With HISS, we obtain for V_O–S complex near the a-Al2O3/a-In3GaZn2O8 interface (at a depth of 0.4 Å in amorphous Al2O3 from interface 1) (remark: one site in one model; a metastable level in HSE06; the passivant doesn't stay bonded at the defect; includes a wider rearrangement of the stack; its depth differs with its charge; the same calculation in HSE06 missed its lab check) a +6/+5 CTL referenced to the VBM of amorphous In3GaZn2O8 of 1.99 eV and a +5/+4 CTL referenced to the VBM of amorphous In3GaZn2O8 of 1.34 eV.